Computed values

## Ba6ZrO8 [Fm-3m], at 300 K
r2SCAN meta-GGA results
median mean free path of heat-carrying phonons: 9.3 nm
median group velocity v_g of the heat carriers: 2.5 km/s
median lifetime of the phonons responsible for heat conduction: 4.7 ps

## orthorhombic gadolinium disilicate [Pnma], at 600 kelvin
r2SCAN meta-GGA results
median mean free path of heat-carrying phonons: 27 nm
median group velocity v_g of the heat carriers: 2.9 km/s
median lifetime of the phonons responsible for heat conduction: 7.5 ps

## BaB4S7 [Pmn21], at 600 K
r2SCAN meta-GGA results
median mean free path of heat-carrying phonons: 28 nm
median group velocity v_g of the heat carriers: 3.0 km/s
median lifetime of the phonons responsible for heat conduction: 9.0 ps

## orthorhombic BaCo(SeO3)2 [Pnma], at 300 kelvin
r2SCAN+U results
median mean free path of heat-carrying phonons: 20 nm
median group velocity v_g of the heat carriers: 2.2 km/s
median lifetime of the phonons responsible for heat conduction: 8.8 ps

## orthorhombic Tb3ReO7 [Amm2], at 300 kelvin
r2SCAN meta-GGA results
median mean free path of heat-carrying phonons: 31 nm
median group velocity v_g of the heat carriers: 2.6 km/s
median lifetime of the phonons responsible for heat conduction: 8.8 ps

## monoclinic RbEu2F8 [C2/m], at 300 kelvin
r2SCAN meta-GGA results
median mean free path of heat-carrying phonons: 10 nm
median group velocity v_g of the heat carriers: 2.1 km/s
median lifetime of the phonons responsible for heat conduction: 4.5 ps

## β-LVOP, at 600 kelvin
r2SCAN+U results
median mean free path of heat-carrying phonons: 4.3 nm
median group velocity v_g of the heat carriers: 3.7 km/s
median lifetime of the phonons responsible for heat conduction: 1.3 ps

## orthorhombic nickel thioindate [Imma], at 600 kelvin
r2SCAN meta-GGA results
median mean free path of heat-carrying phonons: 70 nm
median group velocity v_g of the heat carriers: 2.8 km/s
median lifetime of the phonons responsible for heat conduction: 21 ps

## InCrF6 [R-3], at 300 K
r2SCAN+U results
median mean free path of heat-carrying phonons: 29 nm
median group velocity v_g of the heat carriers: 3.1 km/s
median lifetime of the phonons responsible for heat conduction: 8.9 ps

## BaY2Te4 [Cmcm], at 300 K
r2SCAN+rVV10 results
median mean free path of heat-carrying phonons: 9.3 nm
median group velocity v_g of the heat carriers: 1.4 km/s
median lifetime of the phonons responsible for heat conduction: 7.3 ps

## BaB2C2 [I4/mcm], at 300 K
r2SCAN meta-GGA results
median mean free path of heat-carrying phonons: 45 nm
median group velocity v_g of the heat carriers: 5.7 km/s
median lifetime of the phonons responsible for heat conduction: 6.1 ps

## orthorhombic dilithium oxide [Pnma], at 300 kelvin
r2SCAN meta-GGA results
median mean free path of heat-carrying phonons: 3.5 nm
median group velocity v_g of the heat carriers: 4.5 km/s
median lifetime of the phonons responsible for heat conduction: 0.74 ps